Calculated properties

Calculations on fluorine substituting for oxygen in amorphous indium zinc oxide with In:Zn = 1:2 (O site, first coordination shell in the undefected structure: 3 Zn at 1.86, 1.90, 1.90 Å) with HSE06 (remark: a learned potential made the glass; not checked against measurements; one site in one model) yield a ΔE for filling V_O with ½F2 (q = 0 → +1, E_F = E_CBM, negative if favorable) of -4.20 eV and a ΔE for filling V_O with ½F2 (q = +2 → +1, E_F = E_CBM, negative if favorable) of -4.60 eV.
Calculations on Cl on O's site in amorphous In-Ga-Zn oxide (In:Ga:Zn = 3:1:1) (at an O site originally bonded to Zn at 2.00 Å, Zn at 2.06 Å, In at 2.12 Å, In at 2.21 Å) with HSE06 (relaxed in HSE06) (remark: a learned potential made the glass; not checked against measurements; one site in one model) yield a ΔE for filling V_O with ½Cl2 (q = 0 → +1, E_F = E_CBM, negative if favorable) of -2.20 eV and a ΔE for filling V_O with ½Cl2 (q = +2 → +1, E_F = E_CBM, negative if favorable) of -1.93 eV.
Calculations on one F atom replacing one O atom in amorphous In-Ga-Zn oxide (In:Ga:Zn atomic ratio 10:1:1) (O site with d(O–Ga) = 1.86 Å and d(O–In) = 2.18, 2.24, 2.28 Å in the defect-free cell) with DD-PBE0 (remark: a learned potential made the glass; not checked against measurements; one site in one model; includes a lasting rearrangement of the glass) yield a ΔE for filling V_O with ½F2 (q = 0 → +1, E_F = E_CBM, negative if favorable) of -4.58 eV and a ΔE for filling V_O with ½F2 (q = +2 → +1, E_F = E_CBM, negative if favorable) of -4.79 eV.
Calculations on chlorine substituting for oxygen in amorphous indium zinc oxide with In:Zn = 1:3 (at an O site with original bond lengths of 1.98, 2.03 and 2.04 Å (Zn–O) and 2.06 Å (In–O)) with HSE06 (relaxed in HSE06) (remark: a learned potential made the glass; not checked against measurements; one site in one model) yield a ΔE for filling V_O with ½Cl2 (q = 0 → +1, E_F = E_CBM, negative if favorable) of -1.36 eV and a ΔE for filling V_O with ½Cl2 (q = +2 → +1, E_F = E_CBM, negative if favorable) of -0.78 eV.
With HISS, we obtain for fluorine substituting for oxygen in amorphous indium zinc oxide with In:Zn = 5:1 (at an O site originally bonded to Zn at 2.04 Å, In at 2.27 Å, In at 2.32 Å, In at 2.43 Å, In at 2.53 Å) (remark: a learned potential made the glass; not checked against measurements; one site in one model) a ΔE for filling V_O with ½F2 (q = +2 → +1, E_F = E_CBM, negative if favorable) of -4.85 eV.
With r2SCAN, we obtain for F on O's site in amorphous In-Ga-Zn oxide (In:Ga:Zn = 2:1:2) (at an O site originally bonded to Zn at 1.97 Å, In at 2.04 Å, In at 2.09 Å) (remark: a learned potential made the glass; not checked against measurements; one site in one model) a ΔE for filling V_O with ½F2 (q = 0 → +1, E_F = E_CBM, negative if favorable) of -5.09 eV and a ΔE for filling V_O with ½F2 (q = +2 → +1, E_F = E_CBM, negative if favorable) of -5.03 eV.
Calculations on fluorine substituting for oxygen in amorphous indium zinc oxide with In:Zn = 2:1 (site-averaged value) with r2SCAN (remark: a learned potential made the glass; not checked against measurements) yield a ΔE for filling V_O with ½F2 (q = +2 → +1, E_F = E_CBM, negative if favorable) of -3.84 eV.
With DD-PBE0, we obtain for N on O's site in amorphous InGaZnO4 (at an O site originally bonded to Ga at 1.84 Å, Zn at 1.96 Å, In at 2.19 Å) (remark: a learned potential made the glass; not checked against measurements, and a related check on crystals missed; one site in one model; includes a lasting rearrangement of the glass) a ΔE for filling V_O with ½N2 (q = 0 → -1, E_F = E_CBM, negative if favorable) of -0.30 eV and a ΔE for filling V_O with ½N2 (q = +2 → -1, E_F = E_CBM, negative if favorable) of -0.41 eV.
Calculations on F on O's site in amorphous Ga-Zn oxide (Ga:Zn = 2:1) (at an O site originally bonded to Ga at 1.84 Å, Ga at 1.86 Å, Ga at 1.87 Å) with HISS (remark: a learned potential made the glass; not checked against measurements; one site in one model) yield a ΔE for filling V_O with ½F2 (q = 0 → +1, E_F = E_CBM, negative if favorable) of -3.74 eV and a ΔE for filling V_O with ½F2 (q = +2 → +1, E_F = E_CBM, negative if favorable) of -6.18 eV.
With DD-PBE0, we obtain for chlorine substituting for oxygen in amorphous gallium zinc oxide with Ga:Zn = 1:1 (O site originally coordinated by Ga (1.79 Å) and two Zn (1.90 and 1.95 Å)) (remark: a learned potential made the glass; not checked against measurements; one site in one model) a ΔE for filling V_O with ½Cl2 (q = 0 → +1, E_F = E_CBM, negative if favorable) of -0.82 eV and a ΔE for filling V_O with ½Cl2 (q = +2 → +1, E_F = E_CBM, negative if favorable) of -3.65 eV.
Calculations on N on O's site in amorphous In-Ga-Zn oxide (In:Ga:Zn = 3:2:1) (at an O site originally bonded to Ga at 1.84 Å, In at 2.08 Å, In at 2.11 Å) with HISS (remark: a learned potential made the glass; not checked against measurements, and a related check on crystals missed; one site in one model) yield a ΔE for filling V_O with ½N2 (q = 0 → -1, E_F = E_CBM, negative if favorable) of 0.29 eV and a ΔE for filling V_O with ½N2 (q = +2 → -1, E_F = E_CBM, negative if favorable) of 0.38 eV.
Calculations on fluorine substituting for oxygen in amorphous indium gallium oxide with In:Ga = 3:1 (at the oxygen site bound to gallium at 1.84 and 1.88 Å and to indium at 2.18 Å before defect formation) with HSE06 (relaxed in HSE06) (remark: a learned potential made the glass; not checked against measurements; one site in one model) yield a ΔE for filling V_O with ½F2 (q = 0 → +1, E_F = E_CBM, negative if favorable) of -4.42 eV and a ΔE for filling V_O with ½F2 (q = +2 → +1, E_F = E_CBM, negative if favorable) of -4.23 eV.
Calculations on nitrogen substituting for oxygen in amorphous indium zinc oxide with In:Zn = 1:5 (4-fold O site, pre-defect Zn–O distances 1.95/1.96/1.96/2.01 Å) with HSE06 (relaxed in HSE06) (remark: a learned potential made the glass; not checked against measurements, and a related check on crystals missed; one site in one model) yield a ΔE for filling V_O with ½N2 (q = 0 → -1, E_F = E_CBM, negative if favorable) of 0.37 eV and a ΔE for filling V_O with ½N2 (q = +2 → -1, E_F = E_CBM, negative if favorable) of 1.00 eV.
Calculations on one Cl atom replacing one O atom in amorphous In-Ga-Zn oxide (In:Ga:Zn atomic ratio 1:3:2) (O site originally coordinated by Ga (1.85 Å) and two In (2.09 and 2.09 Å)) with HSE06 (remark: a learned potential made the glass; not checked against measurements; one site in one model) yield a ΔE for filling V_O with ½Cl2 (q = 0 → +1, E_F = E_CBM, negative if favorable) of -0.78 eV and a ΔE for filling V_O with ½Cl2 (q = +2 → +1, E_F = E_CBM, negative if favorable) of -0.99 eV.
Calculations on nitrogen substituting for oxygen in amorphous indium gallium oxide with In:Ga = 1:5 (O site, first coordination shell in the undefected structure: 3 Ga at 1.87, 1.91, 1.92 Å) with HISS (remark: a learned potential made the glass; not checked against measurements, and a related check on crystals missed; one site in one model) yield a ΔE for filling V_O with ½N2 (q = 0 → -1, E_F = E_CBM, negative if favorable) of -0.89 eV and a ΔE for filling V_O with ½N2 (q = +2 → -1, E_F = E_CBM, negative if favorable) of -1.23 eV.
Calculations on substitutional F at the O site in amorphous Ga2O3 (O site, first coordination shell in the undefected structure: 3 Ga at 1.83, 1.91, 1.92 Å) with r2SCAN (remark: a learned potential made the glass; not checked against measurements; one site in one model) yield a ΔE for filling V_O with ½F2 (q = 0 → +1, E_F = E_CBM, negative if favorable) of -3.94 eV and a ΔE for filling V_O with ½F2 (q = +2 → +1, E_F = E_CBM, negative if favorable) of -4.73 eV.